Calculated properties

Q: What does DFT-LDA give for a (1 1 0)-oriented surface of magnesium oxide (MgO) (8.9-Å-thick slab)?
A: The E$_{vac}$ − E$_{CBM}$ is 2.93 eV.
In experiments on MgO (Fm-3m), the electron affinity is 1 eV.

Q: What does DFT (PBE) give for Mo$_\text{Ta}$ (site 3 of 3) in Ta$_{5}$NbC$_{6}$ in Pmmm (10% Mo-doped)?
A: The unit-cell edge length a is 3.163 Å, the cell parameter along the b axis is 4.471 Å, the unit-cell edge length c is 9.485 Å, the doped-site bond distance d$_{avg}$, averaged over the 6 nearest neighbours is 2.251 Å and the ΔV/V (per-atom volumes) is -0.505 %.

Q: What does DFT (PBEsol) give for a (1 1 0)-oriented surface of RbAuO in I4/mmm (20.9-Å-thick slab)?
A: The specific surface energy is 0.20 J/m2.

Q: What does DFT (PBEsol) give for P substituting for Se (next to 4 Zn) in Cd2Zn3Se3Te2 in Cm (1 in 9)?
A: The unit-cell edge length a is 7.238 Å, the cell parameter along the b axis is 4.181 Å, the unit-cell edge length c is 17.69 Å, the doped-site bond distance d$_{avg}$, averaged over the 4 nearest neighbours is 2.328 Å and the ΔV/V (per-atom volumes) is -1.366 %.

Task: estimate the WC result for a (11-20)-oriented surface of ordered Ga$_{0.6}$Al$_{0.4}$P in R3m (3.9-Å-thick slab).
Answer: VBM depth below vacuum 5.64 eV

Task: estimate the RPBE+U result for a (10-10)-oriented surface of Zn$_{3}$SSe$_{2}$ in P6$_{3}$mc (10.3-Å-thick slab).
Answer: calculated minimum vertical band gap 2.135 eV

Q: What does PET-OMat-S (machine-learned potential) give for InAl$_{2}$P$_{2}$As in P3m1?
A: The bulk modulus B is 67 GPa.

Q: What does DFT (r2SCAN) give for the (010) surface of Sr3P4 in Fdd2 (12.9 Å film)?
A: The specific surface energy is 0.60 J/m2.

Q: What does rev-vdW-DF2 give for a two-dimensional crystal of GeSb$_{2}$S$_{2}$Te$_{2}$ in R3m (2 layers thick)?
A: The avg. NN distance r$_{NN}$ is 2.805 Å, the thickness t measured between outermost atomic centres is 23.82 Å and the mean interlayer distance is 13.28 Å.

Q: What does DFT (PBE) give for TaN in P63/mmc?
A: The formation energy per atom is -0.92 eV atom⁻¹.
Experimentally, TaN (hexagonal) has a formation enthalpy of -251 kJ/mol (298 K).

Task: estimate the DFT (PBE) result for a (11-20)-oriented surface of Al$_{3}$As$_{2}$Sb in P3m1 (6.3-Å-thick slab).
Answer: E$_{vac}$ − E$_{CBM}$ 4.96 eV

Q: What does r2SCAN+rVV10 give for PbSiGe$_{3}$C$_{5}$ in R3m (remark: doubtful: it includes the strain energy of another functional's geometry)?
A: The enthalpy of mixing ΔH$_{mix}$ from the R3m end members PbSi$_{4}$C$_{5}$ and PbGe$_{4}$C$_{5}$ is 10.68 meV/atom.